First-principles data

Experimentally, Fe2Co (phase not stated) has a saturation magnetisation of 2.43 T (298 K, saturation induction, approximate composition). We ran r²SCAN on Fe2Co in Cmcm and found that its largest atomic magnetic moment is 3.00 μ_B, its μ_0M_s is 2.49 T, its abs(P(EF)) is 24 % and its magnetic energy difference ΔE = E_other − EFM (lowest-energy other order) is 174 meV per magnetic atom.

When Ta8Hf4Sb3As in Cm is calculated with r²SCAN, the crystal density is 13.90 g/cm^3, the energy above the lowest-energy combination of other phases is 23 meV/atom, the cohesive energy per atom is 6.58 eV atom⁻¹ and the DOS(EF) is 0.48 per eV per atom.

We ran r²SCAN+rVV10 on MoW2S6 in P6_3/mcm and found that its net magnetic moment μ is 0.00 μB/atom.

We ran r²SCAN on FeSc in Pm-3m and found that its volume per atom is 17.0 A^3/atom.

We ran r²SCAN on Ge5S6 in F-43m and found that its crystal density is 3.09 g/cm^3, its energy above the lowest-energy combination of other phases is 24 meV/atom and its cohesive energy per atom is 3.68 eV atom⁻¹.

We ran r²SCAN on Zr3S4 in I4_132 and found that its enthalpy of formation is -1.78 eV atom⁻¹.

We ran r²SCAN on La3CaC6 in C2 and found that its volume per atom is 16.9 A^3/atom.

We ran r²SCAN on the (01-12) face of α-tantalum hemicarbide in P-3m1 and found that its work function φ is 3.71 eV.

We ran GGA-PBEsol on InIr5Lu2B2 in P4/mbm and found that its G-modulus is 97 GPa and its E is 253 GPa.

When Ta2MoO8 in Cmm2 is calculated with r²SCAN+rVV10, the enthalpy of formation is -2.75 eV atom⁻¹.

When Ni3Zr4S8 in P3m1 is calculated with r²SCAN, the crystal density is 4.87 g/cm^3, the energy above the lowest-energy combination of other phases is -1 meV/atom and the cohesive energy per atom is 5.49 eV atom⁻¹.

We ran r²SCAN+rVV10, from the Fermi surface on Ru3YB2 in P6/mmm and found that its mean plasma frequency is 4.48 eV.